According to LDA, the Ruddlesden-Popper phase Ba4Zr3O10 ((001) film at 0% biaxial strain, space group Cmce, the ideal Ruddlesden-Popper cell's axes a ≤ b, single domain at 0 K and fixed strain) (remark: not checked against measurements; its symmetry isn't settled) has a through-thickness large-signal dielectric constant κ for a ±1 MV/cm field swing of 28.1, an induced OOP polarization at a bias field of 1 MV/cm of 2.40 μC cm⁻² and an electrostatic energy density stored at 1 MV/cm along the film normal of 1.20 J/cm³.
According to PBEsol, intergranular diffusion of In along the Σ5 (210)[001] symmetrical tilt boundary in fcc Rh (remark: the same calculation in r2SCAN missed its lab check) has an In_Rh–V_Rh pair migration barrier along [001] of 2.00 eV, an In_Rh–V_Rh pair migration barrier along [1-20] of 2.34 eV, an In interstitial(cy) migration barrier along [001] of 1.67 eV and an In interstitial(cy) migration barrier along [1-20] of 2.26 eV.